DFT results

According to LDA, GaNi2In (P4/mmm, #123) has a theoretical band gap of 0.00 eV.
According to LDA, Mg2GeZn2O5 (R3m, #160) (using the Mg2CdZn2O5 cell parameters) has a theoretical band gap of 0.64 eV.
At the HSE06+D3(BJ) level, HfGa2CdO6 (P-3m1, #164) shows a theoretical band gap of 2.73 eV.
At the PBEsol level, ZnCuAgSiTe4 (I-4, #82) (remark: doubtful: the gap is so narrow that the bands may be crossed or inverted) shows a theoretical band gap of 0.11 eV.